rev-vdW-DF2 predicts that GeCl3 in R-3 (at 1 GPa) has a calculated bandgap of 3.21 eV.